Simulation summary

| crystal | system | theory | remark | result |
|---|---|---|---|---|
| C_i near the SiO₂/4H-SiC(11-20) interface | in a-SiO₂, 2.2 Å from interface 1, bonded to 1 O + 1 Si for q = +2 and 1 O + 2 Si for q = -2 | TASK | one site in one model; includes a wider rearrangement of the stack; the same calculation in HSE06 missed its lab check | transition level above valence band of 4H-SiC (+1/0) 0.14 eV |
| an O vacancy near the interface of Al2O3 on 4H-SiC(0001) | 5.4 Å into the amorphous Al2O3 from interface 1, the Si face, (0001), of 4H-SiC against Al2O3, at a site bonded to 3 Al | TASK | one site in one model; a metastable level in HSE06; includes a wider rearrangement of the stack; a lower structure may be missing; the same calculation in HSE06 missed its lab check | transition level above valence band of 4H-SiC (+2/+1) 0.50 eV |